Crystal	System	Theory	Remark	Result
post-reactive complex in the gas-phase reaction of RuOF4 with N2H4 to give RuO(NH2NH)F3 and HF	singlet	ωB97X-D3(BJ)	spin-contaminated	Ru-F distance (bond that the reaction breaks) 3.53 Å; Ru-F Mayer bond order (bond that the reaction breaks) 0.00; H-N distance (bond that the reaction breaks) 2.60 Å; H-N Mayer bond order (bond that the reaction breaks) 0.00; Ru-N distance (bond that the reaction forms) 1.95 Å; Ru-N Mayer bond order (bond that the reaction forms) 0.75
H + RuOF4 → HF + RuOF3 (abstraction, gas phase)	-	ωB97X-D3(BJ)	-	Ru-F distance (reacting bond in the first reactant) 1.83 Å; Ru-F Mayer bond order (reacting bond in the first reactant) 0.83; Hirshfeld charge on the Ru in the first reactant 1.00 e
gas-phase reaction RuCp2 + SiF(OSiH3)3 → RuCpF + Si(OSiH3)3(cyclo[CHCHCHCHCH])	second reactant: a molecular model of a fluoride; surface modeled: silica	ωB97X-D3(BJ)	-	Ru-F distance (new bond in the first product) 1.90 Å; Ru-F Mayer bond order (new bond in the first product) 0.66; Hirshfeld charge on the Ru in the first product 0.39 e; Si-C distance (new bond in the second product) 1.87 Å; Si-C Mayer bond order (new bond in the second product) 0.98; Hirshfeld charge on the Si at the reaction site in the second product 0.56 e
post-abstraction complex for RuOF4 + H → RuOF3 + HF (gas phase)	doublet	ωB97X-D3(BJ)	-	Ru-F distance (bond that the reaction breaks) 2.31 Å; Ru-F Mayer bond order (bond that the reaction breaks) 0.22; H-F distance (bond that the reaction forms) 0.94 Å; H-F Mayer bond order (bond that the reaction forms) 0.91